- ordered Mg$_{0.25}$Zn$_{0.25}$Cd$_{0.5}$Te$_{0.25}$Se$_{0.75}$ (space group No. 8): DFT-PBEsol directional harmonic mean hole mass ⟨1/m$_{h}$*⟩⁻¹ 0.243 m₀, shear modulus (VRH average) 16.67 GPa, Young's modulus (Voigt–Reuss–Hill average) 44.96 GPa, max. Γ phonon freq. (computed cell) 295.6 cm^-1, mixing enthalpy with respect to Cm MgZnCd$_{2}$Te$_{4}$ and Cm MgZnCd$_{2}$Se$_{4}$ 30.03 meV per atom, VRH Poisson's ratio 0.348
- BeZn$_{3}$S$_{2}$Te$_{2}$ (space group No. 38): EV93 directional harmonic mean hole mass ⟨1/m$_{h}$*⟩⁻¹ 0.364 m₀
- KLiZrF6 (space group P312): DFT-PBEsol (remark: doubtful) directional harmonic mean hole mass ⟨1/m$_{h}$*⟩⁻¹ 7.492 m₀
- CaTi2S5 (space group C2): DFT (r2SCAN) (remark: doubtful: the gap is so narrow that the bands may be inverted) directional harmonic mean hole mass ⟨1/m$_{h}$*⟩⁻¹ 1.839 m₀
- Ba3SrH6Br2 (space group Cm): optPBE-vdW (remark: doubtful) directional harmonic mean hole mass ⟨1/m$_{h}$*⟩⁻¹ 0.431 m₀
- ZnVO$_{3}$ (space group No. 63): SOGGA directional harmonic mean hole mass ⟨1/m$_{h}$*⟩⁻¹ 8.293 m₀, maximum local spin moment 0.994 μB
- Ag2GaAlSe4 (space group I-4): DFT-PBEsol directional harmonic mean hole mass ⟨1/m$_{h}$*⟩⁻¹ 0.221 m₀, shear modulus (VRH average) 18.25 GPa, Young's modulus (Voigt–Reuss–Hill average) 49.80 GPa, elastic tensor component C$_{11}$ 79.77 GPa, elastic tensor component C$_{12}$ 54.32 GPa
- Rb2CdBr4 (space group I4/mmm): r2SCAN+rVV10 (remark: doubtful) directional harmonic mean hole mass ⟨1/m$_{h}$*⟩⁻¹ 1.087 m₀